{"formula": "KCuCdS2", "sg": "I-4m2", "xc": "MACE-MPA-0 (machine-learned potential)", "E_form [eV atom⁻¹]": -0.6}
{"formula": "InGaSb2", "sg": "C222", "xc": "PET-OMat-S (machine-learned potential)", "E_form [eV atom⁻¹]": 0.0}